Simulation summary

According to LDA, MgHCl (P6_3/mmc) (under biaxial strain of +0.75% in the (11-20) plane) has a harmonic mean of the directional hole effective masses of 0.738 mₑ.
According to r²SCAN+D3(BJ), Lu2S3 (lutetium(III) sulfide) (R-3m) (+2% equibiaxial strain in (0001), other strain components zero) has a harmonic mean of the directional hole effective masses of 0.856 mₑ, a strain energy of 7.321 meV per atom and a half-trace of the in-plane stress tensor (compression negative) of 2.555 GPa.